{"formula": "P-doped silica glass (PSG, atomic P/Si = 1/8, Si₃₂P₄O₇₄ supercell)", "case": "reaction P-O + HBr → P-Br + H-O of one molecule with one P-O bond, for cleavage of one typical 1.56 Å bond between the P under attack (bound to 4 O) and the departing O (bound to 1 P and 1 Si, bond angle 127°)", "xc": "r2SCAN on r2SCAN+rVV10 geometries", "remark": "the same calculation in r2SCAN+rVV10 missed its lab check on reaction energies; the glass is a bond-switching model", "ΔE_rxn (vs. free molecule + empty glass, negative = favourable) [eV]": 0.95}
{"formula": "WCl₅* + Si* → WCl₄* + SiCl* on tetragonal WSi₂(112) (Si termination, precovered with 14.5 Si per nm²)", "case": "1.24 nm² of surface per periodic cell", "xc": "r2SCAN+rVV10//rev-vdW-DF2", "remark": "this method puts whole depositions too far uphill; the surface itself rearranges; an adsorbed state may be short-lived; the layer rearranges into a lower form than its reference; the search may have missed a lower arrangement of the layer", "energy of reaction with all species adsorbed separately [eV]": -0.56}
{"formula": "Si(111):H (1 H per top Si)", "case": "etch step (*Si)3SiH + Br(g) → (*Si)3Si• + HBr(g) (Br• taking H), computational cell spanning 1.15 nm² in the surface plane", "xc": "r2SCAN+rVV10", "remark": "not checked against measurements; without the halogen atom's spin-orbit coupling", "E_rxn (non-interacting products minus non-interacting reactants) [eV]": -0.51}
{"formula": "InGaZnO₄ glass", "case": "reaction Zn-O + NH3 → Zn-NH2 + H-O of one molecule with one Zn-O bond, at a representative 2.01 Å Zn–O bond, attacked Zn coordinated by 4 O, leaving O by 2 Zn and 2 In at 107°, 118° and 127° to the bond", "xc": "PBE0-D3(BJ) on r2SCAN+rVV10 geometries", "remark": "the same calculation in r2SCAN+rVV10 missed its lab check on reaction energies; a learned potential made the glass; other bonds change too; the search is unsure in glasses with a metal; the molecule falls apart with next to no barrier", "ΔE_rxn (vs. free molecule + empty glass, negative = favourable) [eV]": 1.38}
{"formula": "reaction SiHCl₃* → SiHCl₂* + Cl* on Ni-terminated δ-Ni₂Si(100) (axes b < a < c) precovered with 2.9 PF₃ per nm²", "case": "1.05 nm² of surface per periodic cell", "xc": "RPBE//rev-vdW-DF2", "remark": "not checked against measurements; the layer rearranges into a higher form than its reference, and a lower one may exist; an adsorbed state may be short-lived; it may split as it lands", "energy of reaction with all species adsorbed separately [eV]": -0.60}
{"formula": "cleavage of the bond between Al and CH3CH(CH2)CH3 in CpAl(CH3CH(CH2)CH3)2* yielding CpAl(CH3CH(CH2)CH3)* + CH3CH(CH2)CH3* on the Al/Ru-terminated RuAl(110) slab", "xc": "RPBE//rev-vdW-DF2", "remark": "this method puts whole depositions too far uphill; an adsorbate's ring lies on the surface, and has nearly left its metal", "energy of reaction with all species adsorbed separately [eV]": -0.41}
{"formula": "reaction Hf(NH2)CpCl2* → Hf(NH2)CpCl* + Cl* on Hf/N-terminated HfN(100)", "xc": "r2SCAN+rVV10//rev-vdW-DF2", "remark": "this method puts whole depositions too far uphill", "energy of reaction with all species adsorbed separately [eV]": 0.08}
{"formula": "Ge(100)-(2×1):H with one H per dimer atom", "case": "etch step (*Ge)GeH3 + *Ge-H → *Ge + *Ge + GeH4(g) (GeH4 leaving, with a neighbour's H; once the site has reacted with 2 H2), computational cell spanning 1.28 nm² in the surface plane", "xc": "rev-vdW-DF2//r2SCAN+rVV10", "remark": "not checked against measurements; may include the relief of strain in an etched pit", "ΔE_r with products still adsorbed [eV]": 0.67}
{"formula": "La₂O₃ glass", "case": "reaction La-O + CH3OH → La-OCH3 + H-O of one molecule with one La-O bond, lowest value found among bonds of this type", "xc": "PBE0-D3(BJ) on r2SCAN+rVV10 geometries", "remark": "the same calculation in r2SCAN+rVV10 missed its lab check on reaction energies; a learned potential made the glass; the search is unsure in glasses with a metal; may be too high, as the bonds picked for it gave no value; the attacked bond doesn't fully break", "ΔE_rxn (vs. free molecule + empty glass, negative = favourable) [eV]": -1.05}
{"formula": "La₂Hf₂O₇ glass", "case": "reaction La-O + NH3 → La-NH2 + H-O of one molecule with one La-O bond, for one 2.43 Å bond chosen for a low-energy transition state, attacked La bonded to 5 O, leaving O bonded to 1 Hf and 2 La at 118° and 129° to that bond", "xc": "rev-vdW-DF2 on r2SCAN+rVV10 geometries", "remark": "the same calculation in r2SCAN+rVV10 missed its lab check on reaction energies; a learned potential made the glass; other bonds change too; the search is unsure in glasses with a metal; the attacked bond doesn't fully break", "ΔE_rxn (vs. free molecule + empty glass, negative = favourable) [eV]": 0.31}
{"formula": "densified SiO₂ glass", "case": "reaction Si-O + NH3 → Si-NH2 + H-O of one molecule with one Si-O bond, for one 1.64 Å Si–O bond chosen for its low-energy transition state, attacked Si coordinated by 4 O, leaving O by 2 Si, Si–O–Si angle 122°", "xc": "r2SCAN on r2SCAN+rVV10 geometries", "remark": "the same calculation in r2SCAN+rVV10 missed its lab check on reaction energies; the glass is a bond-switching model", "ΔE_rxn (vs. free molecule + empty glass, negative = favourable) [eV]": 0.21}
{"formula": "CH₃CC(a) → CH₂CC(a) + H(a) on Ti₅Si₃(0001)-Si/Ti", "xc": "RPBE//rev-vdW-DF2", "remark": "not checked against measurements; the program warned about an electronic state", "energy of reaction with all species adsorbed separately [eV]": 0.03}